Computed values

Within r2SCAN, distorted infinite-layer CaFeO2 is found to have a mean electron mass of 0.41 electron masses.
AsTeCl in C2/m was studied in r2SCAN+rVV10, where its mean electron mass equals 0.30 electron masses.
NaMnIO6 in P312 was studied in r2SCAN+U, where its mean electron mass equals 0.99 electron masses.
KTe2O6 in C2/m was studied in r2SCAN, where its mean electron mass equals 1.22 electron masses.